At the r2SCAN+rVV10 level, lanthanum-doped wurtzite Al₀.₇₅Sc₀.₂₅N (16.7% of cation sites) (relaxed lattice parameters and positions (zero stress), one Al₂₈Sc₁₂La₈N₄₈ SQS, no configurational averaging) shows a mean Z*_⊥(Al), perpendicular to c of 2.66 e, a mean Z*_33 of Al (3 ∥ c) of 2.74 e, a mean Z*_⊥(La), perpendicular to c of 3.88 e, a mean Z*_33 of La (3 ∥ c) of 3.88 e, a mean Z*_⊥(Sc), perpendicular to c of 3.10 e and a mean Z*_33 of Sc (3 ∥ c) of 3.33 e.